First-principles data

FeSbO4 (No. 109), temperature: 300 / Boltzmann equation in r2SCAN+U (remark: without scattering by spins) / average lattice thermal conductivity at room temperature (r2SCAN+U): 22.4 W/mK / smallest principal value of the lattice thermal conductivity tensor at room temperature from the Boltzmann transport equation with r²SCAN+U: 21.44 W/mK / ratio of maximum to minimum directional lattice thermal conductivity at room temperature from the Boltzmann transport equation with r2SCAN+U: 1.13